Within HSE06-D3(BJ)//r2SCAN+rVV10, the reaction GaCH3(g) → GaCH3* (adsorption of a growth species) on clean Si(001)-2x1 (2.36 nm² supercell) (remark: not checked against measurements) is found to have an E$_{ad}$ (< 0 for a bound adsorbate) of -2.47 eV.

AlMe3 adsorbed on GaN(10-10), with one OH on each top Ga and one H on each top N (undissociated, 1.01 molecules/nm²) was studied in rev-vdW-DF2//r2SCAN+rVV10 (remark: not checked against measurements), where its E$_{ads}$ (vs. ½ Al2Me6) equals -0.85 eV.

AlMe2Cl adsorbed on α-cristobalite SiO2(101) with 4.9 Si-H per nm² (undissociated, 0.61 molecules/nm²) was studied in r2SCAN+rVV10 (remark: not checked against measurements), where its adsorption energy relative to ½ [AlMe2Cl]2 equals 0.03 eV.

AlMe2Cl adsorbed on Ge(100)-(2×1), with one H on each dimer atom (coverage 0.78 per nm², intact) was studied in RPBE-D3//r2SCAN+rVV10 (remark: not checked against measurements), where its adsorption energy relative to ½ [AlMe2Cl]2 equals -0.02 eV.

atomic H on the Al-terminated γ-TiAl(110) surface (indices of the four-atom cell, 1.5 H atoms/nm², most stable site) was studied in rev-vdW-DF2 (remark: this method missed its lab check on pure metals), where its reaction energy for 1/2 H$_{2}$(g) → H(ads) (negative means exothermic) equals -0.54 eV.

Within RPBE on rescaled rev-vdW-DF2 geometries, Cl(ads) on the Pd (111) facet (most favorable site, 1.7 Cl atoms nm⁻²) (remark: the same calculation in rev-vdW-DF2 missed its lab check on pure metals) is found to have an adsorption energy (Cl taken from gaseous HCl minus ½ H2, negative if exothermic) of -0.49 eV.

Si(ads) on the Cu (111) facet (most favorable site, 2.0 Si atoms nm⁻²) was studied in RPBE on rescaled rev-vdW-DF2 geometries (remark: the same calculation in rev-vdW-DF2 missed its lab check on pure metals), where its adsorption energy (Si taken from solid Si, negative if exothermic) equals 0.71 eV.

Si(ads) on the Ir (111) facet (most favorable site, 1.7 Si atoms nm⁻²) was studied in RPBE on rescaled rev-vdW-DF2 geometries (remark: the same calculation in rev-vdW-DF2 missed its lab check on pure metals), where its adsorption energy (Si taken from solid Si, negative if exothermic) equals -1.24 eV.

The reaction Sb2(g) → Sb2* (adsorption of a growth species) on clean Si(001)-2×1, with its top layer of As (2.36 nm² cell) was studied in HSE06-D3(BJ)//r2SCAN+rVV10 (remark: not checked against measurements; includes a rearrangement of the surface), where its E$_{ad}$ (< 0 for a bound adsorbate) equals -3.07 eV.

Within ωB97M-V//r2SCAN+rVV10, AlMe2Cl adsorbed on β-Si3N4(0001) with 6.0 NH2 and 6.0 NH per nm² (coverage 0.67 per nm², intact) (remark: not checked against measurements) is found to have an adsorption energy relative to ½ [AlMe2Cl]2 of -1.06 eV.

one O2 molecule on free-standing pristine graphene was studied in HSE06-D3(BJ) on r2SCAN+rVV10 geometries (remark: r2SCAN+rVV10 missed its lab check on the few such cases measured), where its energy of physisorption (negative if energetically favourable) equals -0.089 eV.

F_ad on NiSi$_{2}$(111) (Si termination) (most favorable site, 2.0 F atoms nm⁻²) was studied in r2SCAN+rVV10 on rescaled rev-vdW-DF2 geometries (remark: the same calculation in rev-vdW-DF2 missed its lab check on pure metals), where its adsorption energy (F taken from gaseous HF minus ½ H2, negative if exothermic) equals -1.72 eV.

Within r2SCAN+rVV10 on rescaled rev-vdW-DF2 geometries, atomic P on the Ni-terminated δ-Ni2Si(100) surface (axes b < a < c, 1.9 P atoms/nm², most stable site) (remark: the same calculation in rev-vdW-DF2 missed its lab check on pure metals; the clean slab may be magnetic) is found to have an energy of adsorption per phosphorus atom from PH$_{3}$ gas with 3/2 H$_{2}$ gas given off (negative for an exothermic process) of -1.51 eV.

AlCl3 on fluorinated monoclinic HfO2(-111) with 18.3 F/nm² (coverage 0.76 per nm², intact) was studied in rev-vdW-DF2//r2SCAN+rVV10 (remark: not checked against measurements; the surface is metastable, as it has a lower form; a bond of the surface opens), where its adsorption energy relative to ½ Al$_{2}$Cl$_{6}$ equals -0.68 eV.

Within rev-vdW-DF2 on r2SCAN+rVV10 geometries, one HCl molecule on free-standing monolayer h-BN with a ten-atom hole (two fused rings) whose 8 rim atoms each carry one H (the relaxed defect's two sides differ, and one is called the upper) (remark: r2SCAN+rVV10 missed its lab check on the few such cases measured) is found to have an adsorption energy (in its physisorption well on the upper side, negative if bound) of -0.241 eV and an adsorption energy (in its physisorption well on the way out below, negative if bound) of -0.243 eV.

Within rev-vdW-DF2, B_ad on TaSi$_{2}$(10$\bar{1}$2) (Si termination) (most favorable site, 1.0 B atoms nm⁻²) (remark: this method missed its lab check on pure metals) is found to have an energy of adsorption per boron atom from BH$_{3}$ gas with 3/2 H$_{2}$ gas given off (negative for an exothermic process) of -0.99 eV.